Computed values

Compound	Space group	Functional	Result
BaIn₂Sn₂	I4/mmm, No. 139	r²SCAN	ρλ figure of merit along the worst transport axis 22.0 ×10⁻¹⁶ Ω m²
CaNi₆Sn₆	Immm, No. 71	r²SCAN	ρλ figure of merit along the worst transport axis 24.9 ×10⁻¹⁶ Ω m²
Y₂Mg₃Ag₄	P3̄m1, No. 164	r²SCAN	ρλ figure of merit along the worst transport axis 14.0 ×10⁻¹⁶ Ω m²
HfTa₅C₅	C2/m, No. 12	r²SCAN	ρλ figure of merit along the worst transport axis 21.1 ×10⁻¹⁶ Ω m²
Rh₂TaSi	Cmcm, No. 63	r²SCAN	ρλ figure of merit along the worst transport axis 22.7 ×10⁻¹⁶ Ω m²
Zr₂Pt₂Zn₃	C2/m, No. 12	r²SCAN	ρλ figure of merit along the worst transport axis 17.1 ×10⁻¹⁶ Ω m²
Y₃Ga₃Al₂	Cmcm, No. 63	r²SCAN	ρλ figure of merit along the worst transport axis 40.1 ×10⁻¹⁶ Ω m²; spin polarization of the current 8 %
PdCrO₂	R3̄m, No. 166	r2SCAN+U	ρλ figure of merit along the worst transport axis 824 ×10⁻¹⁶ Ω m²
V₅Ni₇	C2/m, No. 12	r²SCAN	ρλ figure of merit along the worst transport axis 25.8 ×10⁻¹⁶ Ω m²
NiRuPt₆	C2/m, No. 12	r²SCAN	ρλ figure of merit along the worst transport axis 9.83 ×10⁻¹⁶ Ω m²; spin polarization of the current 14 %
Ca₄LaIn₅	P4/mmm, No. 123	r²SCAN	ρλ figure of merit along the worst transport axis 19.4 ×10⁻¹⁶ Ω m²
ThRuAsN	P4/nmm, No. 129	r²SCAN	ρλ figure of merit along the worst transport axis 318 ×10⁻¹⁶ Ω m²
V₄MoMn₅	P4/mmm, No. 123	r²SCAN	ρλ figure of merit along the worst transport axis 14.8 ×10⁻¹⁶ Ω m²; spin polarization of the current 24 %
Mg₃RhCu₂	P4/mmm, No. 123	r²SCAN	ρλ figure of merit along the worst transport axis 11.3 ×10⁻¹⁶ Ω m²
Y2NiRhO6	P21/c	r2SCAN+U	ρλ figure of merit along the worst transport axis 262 ×10⁻¹⁶ Ω m²; spin polarization of the current 100 %
Hf₄AlSn	I422, No. 97	r²SCAN	ρλ figure of merit along the worst transport axis 26.7 ×10⁻¹⁶ Ω m²